MACE-MPA-0 (machine-learned potential) gives the (110) surface of CsCl-type MgPd (space group Pm-3m) (9.0 Å film) a surface energy of 1.07 J/m2.